Calculations on As₂Ba₄Bi₂InTl₃ (#8) with SOGGA (remark: doubtful: it includes the strain energy of another functional's geometry) yield an enthalpy of formation of -0.62 eV atom⁻¹.
With PET-MAD-S 1.6+D3(BJ) (machine-learned potential), we obtain for CuS₇SnY₃ (#173) (+1% equibiaxial strain in (0001)) an energy relative to the unstrained structure of 1.293 meV per atom and a mean in-plane normal stress in the tension-positive convention of 0.964 GPa.